First-principles data

Y3Sn2SbTe8 (space group No. 12)
functional: evGW0 from r2SCAN
minimum direct band gap (evGW0): 2.10 eV

Mg2BeN2 (space group No. 166)
functional: evGW0 from r2SCAN
minimum direct band gap (evGW0): 4.07 eV

Mg2ZnN2 (space group No. 194)
functional: evGW0 from r2SCAN
minimum direct band gap (evGW0): 1.80 eV

Be2PN3 (space group No. 62)
functional: evGW0 from r2SCAN
minimum direct band gap (evGW0): 7.28 eV

Be2Ge2As3P (space group C2)
functional: evGW0 from r2SCAN
minimum direct band gap (evGW0): 1.94 eV

AlSbO4 (space group No. 13)
functional: evGW0 from r2SCAN
minimum direct band gap (evGW0): 5.39 eV

LiAlS2 (space group No. 122)
functional: evGW0 from r2SCAN
minimum direct band gap (evGW0): 5.82 eV

Li3Al4AsS6 (space group No. 146)
functional: evGW0 from r2SCAN
minimum direct band gap (evGW0): 5.38 eV

Zn2AlO2N (space group No. 36)
functional: evGW0 from r2SCAN
minimum direct band gap (evGW0): 4.18 eV

BiCd2BF4 (space group I-4)
functional: evGW0 from r2SCAN
minimum direct band gap (evGW0): 2.28 eV

LN-type ZnSnO3
functional: evGW0 from r2SCAN
minimum direct band gap (evGW0): 3.92 eV
experiment: band gap = 3.4 eV

orthorhombic ZnGeN2 (space group Pna21)
functional: evGW0 from r2SCAN
minimum direct band gap (evGW0): 3.66 eV
experiment: band gap = 3.4 eV (photoluminescence)

zinc-blende BeSe
functional: evGW0 from r2SCAN
minimum direct band gap (evGW0): 6.26 eV
experiment: smallest direct gap = 5.5 eV (zincblende, direct gap at zone centre)

InGaSe3 (space group R3m)
functional: evGW0 from r2SCAN
minimum direct band gap (evGW0): 1.61 eV